Computed values

AgSc5S8 (#12) | G0W0 with spin-orbit coupling | calculated band-gap energy: 1.63 eV
Pr17Dy6LuO36 (#1) | GW (G0W0@r2SCAN) (remark: 4f levels left out) | calculated band-gap energy: 5.76 eV
CaMoO4 (C2/m) | r2SCAN | STH binding energy: 0.825 eV | depth of the hole polaron level: 2.57 eV
In7AlSb8 (#216), Zn_{i} defect | the study of a defect (r2SCAN+rVV10, against HSE06's band edges) | defect formation energy E_f (E_F at midgap, most favorable chemical potentials): 1.42 eV | interstitial formation energy at mid-gap (elemental reference): 1.42 eV
Zr3NbC2N2(01-18) slab (#166) | RPBE | RPBE ΔE_ads(*N): -0.12 eV
Cd2Zn2Te3Se (#5) | HSE06+D3 | calculated band-gap energy: 1.86 eV
ZrSn2(11-21) slab (#180) | r2SCAN | γ_surf: 1.11 J/m²
ZrZnGa2(2 1 1) slab (#123) | r2SCAN | workfunction: 4.03 eV
CaAg9Al2 (#141) | r2SCAN | net magnetic moment μ: 0.00 μ_B/atom
BiScSe3 (#11) | r2SCAN+rVV10 | shear modulus of elasticity: 20 GPa | elastic modulus: 50 GPa
Pd2In (Pnma), (210) surface | r2SCAN | workfunction: 4.56 eV
La2MoO5 (#83), neutral V_{La} defect | r2SCAN | total magnetic moment change ΔM upon vacancy formation: 1 μ_B
K2MoF5 (#15) | r2SCAN+U | bulk modulus B: 34 GPa
Ag2HfTeO6 (#146), La_{Hf} defect | r2SCAN, against HSE06's band edges | acceptor CTL w.r.t. VBM: 1.22 eV | deepest defect energy level (above the VBM or below the CBM, whichever is closer): 1.13 eV
AgMg2GaTe4 (#121) | r2SCAN | bulk modulus B: 41 GPa
TiTaMo(0 1 0) slab (#12) | r2SCAN+rVV10 | workfunction: 4.72 eV
zircon-type samarium vanadate | HSE06 (remark: 4f levels left out) | calculated band-gap energy: 4.51 eV
HfGe11N16 (Pm) | r2SCANh | net magnetic moment μ: 0.00 μ_B/atom
La2Zn12Al5 (R-3m) | r2SCAN | net magnetic moment μ: 0.00 μ_B/atom
Mg2Zr3O8 (#12) | r2SCAN | electronic part of the relative permittivity at the r²SCAN level: 3.77
Ca7FePt24O48 (#65) | r2SCAN | E_f: -1.19 eV/atom
Nd3Ir(0 1 1) slab (#62) | r2SCAN | γ_surf: 0.93 J/m²
Y2AlS (#63) | r2SCAN | E_f: -1.38 eV/atom
Ga15HfSe40 (#1) | r2SCAN+rVV10 | V/N: 25.5 Å3/atom
In8Tc(PF6)7F6 (P1) | r2SCAN | bulk modulus B: 12 GPa
Ca2P2S6 (#14) | r2SCAN+U, scaled to measurement | photoluminescence (PL) emission energy of divalent manganese from r2SCAN with a Hubbard U correction: 1.63 eV
AgInTeSe (#24) | HSE06 | calculated E_g^dir: 0.95 eV | calculated E_g (with SOC): 0.77 eV
Hf4TaN4 (I4/m), (001) surface | BEEF-vdW, on RPBE's structures | O adsorption energy (BEEF-vdW): -2.40 eV
chalcopyrite zinc silicon phosphide | HSE06 | valence band complexity factor N_v*K* from HSE06: 1.1 | m_h* in the lightest direction (HSE06): 0.42 m_0 | largest principal hole effective mass (HSE06): 0.50 m_0 | smallest HSE06-calculated vertical energy distance from the hole band to the next band near the VB edge: 0.07 eV | assured HSE06 complexity factor for holes: 1.1 | assured hole DOS mass m_dh calculated with the HSE06 hybrid functional: 0.50 m_0
K2SiAs2 (Ibam) | r2SCAN | net magnetic moment μ: 0.00 μ_B/atom
Ba3Al5 (#194) | r2SCAN | E_f: -0.29 eV/atom
LuBiO3 (#161) | HSE06 | calculated band-gap energy: 4.25 eV